Calculated properties

| formula | symmetry | theory | elastic shear modulus [GPa] | Young's modulus [GPa] | Poisson's ratio | calculated density [g/cm³] | K [GPa] | universal anisotropic index | lab value |
|---|---|---|---|---|---|---|---|---|---|
| monoclinic yttrium niobate | P2/c, #13 | DFT (r2SCAN) | 69.9 | 183 | 0.31 | 5.57 | 158 | 0.29 | YNbO4 (C2/c): density 5.52 g/cm³ |
| Mg3InGa2 | P4/mmm | DFT (r2SCAN) | 21.5 | 56.6 | 0.32 | 4.54 | 51.0 | 0.18 | - |